formula & system & theory & remark & ΔI_IR gained per cell (equal-height single line) [km/mol] \\
\hline
clean (111) surface of iridium & gain peak (mostly the umbrella of CH3 bonded to N) in the infrared difference spectrum (after less before, reacting groups only, field normal to the surface, 20 cm-1 line width) of the step Hf(NMe2)4 → Hf(NMe2)3* + NMe2*, 1.0 nm² surface cell & r2SCAN+rVV10 & not checked against measurements; the product may have lower forms & 2.2 \\
amorphous SiO2 with 4.1 OH per nm² & gain peak (mostly the O-H stretch of hydrogen-bonded OH bonded to Si; the lower in wavenumber of 2 such) in the infrared difference spectrum (after less before, reacting groups only, field normal to the surface, 20 cm-1 line width) of the step O-H* + SiMe3(NEt2) → O-SiMe2(NEt2)* + CH4, 1.5 nm² cell & r2SCAN+rVV10 & not checked against measurements; one small patch, and a learned potential made the glass; the product may have lower forms & 220 \\
clean (0001) surface of ruthenium & gain peak (mostly the bend of CH bonded to two C and N) in the infrared difference spectrum (after less before, reacting groups only, field normal to the surface, 20 cm-1 line width) of the step SiH3(NiPr2) → SiH3* + NiPr2*, 1.0 nm² surface cell & r2SCAN+rVV10 & not checked against measurements; the product may have lower forms & 13 \\
clean 2×1-reconstructed Si(001) surface & gain peak (mostly the antisymmetric stretch of H bonded to Si and Sn) in the infrared difference spectrum (after less before, reacting groups only, field normal to the surface, 20 cm-1 line width) of the step SnH4(g) → SnH3* + H* (at neighbouring atoms of two dimers in one row (bare Si and bare Ge)), 2.4 nm² surface cell & r2SCAN+rVV10 & not checked against measurements; the product may have lower forms & 94 \\
hydroxylated α-Al2O3(1-102) surface with 4.1 terminal and 4.1 bridging OH groups per nm² & gain peak (mostly the O-H stretch of OH bonded to three Al) in the infrared difference spectrum (after less before, reacting groups only, field normal to the surface, 20 cm-1 line width) of the step O-H* + HfCl4 → O-HfCl3* + HCl, 1.2 nm² surface cell & r2SCAN+rVV10 & not checked against measurements; the product may have lower forms & 11 \\
MgO(111) surface carrying 13.1 bridging OH groups per nm² & gain peak (mostly the antisymmetric N-C stretch of CH3 bonded to N) in the infrared difference spectrum (after less before, reacting groups only, field normal to the surface, 20 cm-1 line width) of the step O-H* + Hf(NMe2)4 → O-Hf(NMe2)3* + HNMe2, 0.9 nm² surface cell & r2SCAN+rVV10 & not checked against measurements; the product may have lower forms & 11 \\
hydroxylated monoclinic HfO2(-111) slab carrying 2.3 bridging and 2.3 terminal OH groups per square nanometer & gain peak (mostly the antisymmetric C-H stretch of CH3 bonded to In; the higher in wavenumber of 2 such) in the infrared difference spectrum (after less before, reacting groups only, field normal to the surface, 20 cm-1 line width) of the step O-H* + InMe3 → O-InMe2* + CH4, 1.3 nm² surface cell & r2SCAN+rVV10 & not checked against measurements; noisy force constants; the product may have lower forms & 2.3 \\
β-Si3N4(0001) with 6.0 OH/nm² and 6.0 NH/nm² & gain peak (mostly the antisymmetric C-H stretch of CH3 bonded to Si) in the infrared difference spectrum (after less before, reacting groups only, field normal to the surface, 20 cm-1 line width) of the step O-H* + SiMe3(NMe2) → O-SiMe3* + HNMe2, 1.5 nm² surface cell & r2SCAN+rVV10 & not checked against measurements; the product may have lower forms & 13 \\